Computed values

Within DFT-r2SCAN, the (10-12) surface of Zr2TiN3 (P-3m1) is found to have a surface energy of 1.50 J/m². Within r2SCAN+rVV10, beta-digallium triselenide(010) is found to have a surface energy of 0.51 J/m². Within DFT-r2SCAN, Hf6Zr3N(310) (Cmc21) is found to have a surface energy of 1.98 J/m². The (021) surface of Sc6TcPd5 (Cmmm) was studied in DFT-PBEsol, where its surface energy equals 1.63 J/m². The (110) surface of Ag2BeSiSe4 (I-4) was studied in r2SCAN+rVV10, where its surface energy equals 0.68 J/m². Within DFT-r2SCAN, LiRh2Bi(221) (Fm-3m) is found to have a surface energy of 1.09 J/m². Within DFT-r2SCAN, Th3GeO8(110) (I-42m) is found to have a surface energy of 1.18 J/m². Within DFT-r2SCAN, Fe5Ga2Si(112) (P4/mmm) is found to have a surface energy of 1.62 J/m². LaNi2Si(0001) (R-3m) (no spin) was studied in DFT-r2SCAN, where its surface energy equals 1.36 J/m². The (102) surface of Tl2PbBi (P4/mmm) was studied in DFT-r2SCAN, where its surface energy equals 0.25 J/m². NbV3C2(101) (Imma) was studied in r2SCAN+rVV10, where its surface energy equals 3.12 J/m². Within DFT-r2SCAN, Ta2W(110) (I4/mmm) is found to have a surface energy of 2.85 J/m².